DFT results

Crystal; Space group; System; Theory; Result
LiNbB₃H; Cmcm; -; r2SCAN; "mass density 4.22 g/cm^3; cohesive energy 5.40 eV/atom; total density of states (TDOS) at EF 0.09 per eV per atom"
Na₂PdH₄; I4/mmm; -; HSE06; E_form -0.32 eV/atom
α-Fe2O3; R-3c; transition: Néel; r2SCAN+U+rVV10 fit to orders, mean field; molecular-field Néel point (fit to ordered spin states) 1043 K
WNi; I41/amd; -; r2SCAN; compression modulus 269 GPa
GdPd₂Pb; Fm3̄m; -; PBE; "mass density 11.45 g/cm^3; E_compound − E_competing phases 27 meV atom⁻¹; cohesive energy 4.18 eV/atom; total density of states (TDOS) at EF 0.59 per eV per atom"
NiAuSb₂; P3̄m1; -; r2SCAN; "shear modulus μ 28.1 GPa; E 77 GPa"
Na2Ni2TiO5; P-1; -; r2SCAN+U; magnetization M 0.00 μ_B/atom
TmHf₅NiSb₂; Amm2; -; r2SCAN; "mass density 11.90 g/cm^3; E_compound − E_competing phases 55 meV atom⁻¹; total density of states (TDOS) at EF 0.63 per eV per atom"
KAg₂BS₃; Cmc2₁; -; r2SCAN+rVV10; magnetization M 0.00 μ_B/atom
hexagonal FeInO₃; -; -; r2SCAN+U; "energy gain of the lowest magnetic state found (collinear or noncollinear) over the trial's own order 13.0 meV per magnetic atom; energy lowering due to spin noncollinearity with the structure frozen 16.8 meV per magnetic atom; spin-spin angle θij of the nearest noncollinear pair 120 deg; energy gain of noncollinear order over the lowest collinear state 13.0 meV per magnetic atom; noncoplanar stabilization energy relative to the most stable coplanar or collinear spin configuration 0.0 meV per magnetic atom; stabilization energy of the lowest collinear or noncollinear state relative to the ferromagnet 202 meV per magnetic atom"
BaGeO₃; Cmcm; -; HSE06; E_form -2.29 eV/atom
CsNaH₂; P4/nmm; -; an optimally tuned hybrid (PBE-based, with a spin-orbit correction); theoretical energy difference ΔEg between the smallest direct and fundamental band gaps using the optimally tuned (OT) hybrid 0.35 eV
KMn₂CuP₂; P4/nmm; -; r2SCAN; "max. atomic moment 3.78 μB; magnetization 0.00 T; magnetic energy difference ΔE = E_other − EFM (lowest-energy other order) -467 meV per magnetic atom"
Na₃PdH₇; R3̄m; -; r2SCAN; average volume per atom 11.1 Å3/atom
UCo; I2₁3; -; r2SCAN; compression modulus 211 GPa
TaIr₃B; Pm3̄m; -; r2SCAN; E_form -0.12 eV/atom